Simulation summary

Crystal, Space group, System, Theory, Remark, Hole eff. mass (directional harmonic avg.) [m₀]
HfSi3C4, P3m1, at 15 GPa, GFN1-xTB (tight binding), doubtful, 3.603